{"compound": "ordered CdSe₀.₅Te₀.₅(100)", "space_group": "P4/nmm", "system": "film thickness 6.2 Å", "method": "r2SCAN+D4", "average DOS within approximately ±0.2 eV of the Fermi level [states/eV per atom]": 0.295}
{"compound": "NaZr2VF11", "space_group": "C2/m", "system": "Mo substituting for V, 1 in 4", "method": "DFT-r2SCAN", "M_tot per cell [Bohr magnetons]": 11, "highest spin magnetic moment among all atomic sites [Bohr magnetons]": 2.403}
{"compound": "double perovskite Sr₂IrCuO₆", "system": "Cd_Cu center, on 1 of 5 sublattice sites", "method": "DFT-r2SCAN", "remark": "not the ground state", "substitutional energy [eV]": -0.60}
{"compound": "Sc₂InS", "system": "(11-20) film, thickness: approx. 9 Å, indexing: ordered cell, substitution: O for outermost S", "method": "DFT-r2SCAN", "work function φ [eV]": 2.92}